Simulation summary

[r2SCAN] tetragonal MnRh2Si (space group P4/mmm): ΔHf = -0.74 eV/atom
[r2SCAN+U+rVV10] monoclinic NpCuCl5 (space group C2/c): NN Cu–Cl separation = 2.28 Å, NN Np–Cl separation = 2.58 Å